DFT results

formula  theory  nearest-neighbour C_ads–Ru_surf distance [Å]  nearest-neighbour O_ads–Ru_surf distance [Å]  r(C–H) within the adsorbate [Å]  longest intra-adsorbate C-C bond length [Å]  r(C–O) within the adsorbate [Å]
CH₃CHC(O)CHCCHCHCH/Ru(0001) adsorption system  rev-vdW-DF2  2.07  2.04  1.15  1.51  1.32